DFT results

rutile (titanium(IV) oxide), Mg-on-Ti substitution, charge -1, spin 1/2, about Cs symmetry, nucleus: Ti with 6 O at 1.91 to 2.02 Å, 4.54 Å from the atom with the most spin, mean of 2 alike
functional: HSE06 hybrid DFT
remark: this charge is never the stable one
isotropic ⁴⁷Ti hyperfine coupling a: -0.30 MHz
axial ⁴⁷Ti hyperfine coupling b (A∥ = a + 2b): -0.17 MHz
quadrupole coupling eQVzz/h of ⁴⁷Ti: -19.0 MHz
field-gradient asymmetry η: 0.39
net spin on the atom (in its Voronoi cell): 0.000 electrons